Simulation summary

DFT (PBEsol) run on Co1 Ta2 (No. 140), Pb replacing Co (PbCo), site fraction 1/8 finished: substitution energy E_sub = 3.17 eV
hybrid DFT (HSE06) run on La2ScPd4Sb3 (C222), Sr substituting for La, 1 in 6 finished: substitution energy E_sub = 0.81 eV
r2SCAN+SOC run on Hf6 In2 Pd1 (No. 189), Sn replacing In (SnIn), site fraction 1/6 (remark: doubtful: it includes the strain energy of another functional's geometry) finished: substitution energy E_sub = -0.63 eV
hybrid DFT (HSE06) run on Mg2 Pd9 Ta1 (No. 123), Cd replacing Mg (CdMg), site fraction 1/8 finished: substitution energy E_sub = 0.81 eV
hybrid DFT (HSE06) run on delafossite CuInO2 (R-3m), Ru substituting for Cu, 1 in 7 finished: substitution energy E_sub = 2.37 eV
DFT-LDA run on Al4 Ca1 Ni2 Sc1 (No. 38), Cd replacing Ca (CdCa), site fraction 1/4 (remark: doubtful: it includes the strain energy of another functional's geometry) finished: substitution energy E_sub = 0.76 eV
DFT (r2SCAN) run on Se1 Te7 Zn8 (No. 25), Al replacing Zn (AlZn) (site 5 of 6), site fraction 1/16 finished: substitution energy E_sub = 1.36 eV
optPBE-vdW run on Al1 Au1 Li1 Sc1 (No. 216), Lu replacing Sc (LuSc), site fraction 1/8 finished: substitution energy E_sub = 0.25 eV
WC run on Br1 Cl3 Rb4 (No. 139), Ba replacing Rb (BaRb) (next to 2 Br and 4 Cl), site fraction 1/16 finished: substitution energy E_sub = 0.92 eV
r2SCAN+D3(BJ)-ATM run on 15R-carborundum (No. 160), Ru replacing Si (RuSi) (site 2 of 5), site fraction 1/20 finished: substitution energy E_sub = 4.21 eV
r2SCAN+SOC run on magnesium heptaboride (No. 12), Sr replacing Mg (SrMg) (2-fold site), site fraction 1/8 (remark: doubtful: it includes the strain energy of another functional's geometry) finished: substitution energy E_sub = -0.97 eV
hybrid DFT (HSE06) run on BeCd3Te4 (P-43m), Zn substituting for Cd, 1 in 12 (remark: doubtful: it includes the strain energy of another functional's geometry) finished: substitution energy E_sub = -0.03 eV